DFT-HSE06 predicts that Ba on the La site in LaNi₂O₄ (C2/c) (1 in 4) (remark: doubtful: the cells may be in different spin or electronic states, so their differences needn't come from the stated change) has a substitution energy of 3.24 eV.
DFT-HSE06 gives Ge on the As site (site 1 of 2) in In₃Ga₃P₄As₂ (P1) (1 in 6) a substitution energy of 1.78 eV.
DFT-HSE06 predicts that In substituting for Zn in CdZnGeO4 (Imma) (1 in 4) (remark: doubtful: it includes the strain energy of another functional's geometry) has a substitution energy of 0.99 eV.
DFT-HSE06 predicts that Mo substituting for Ta in Y3TaO7 (Cmcm) (1 in 4) (remark: doubtful: it includes the strain energy of another functional's geometry) has a substitution energy of 3.92 eV.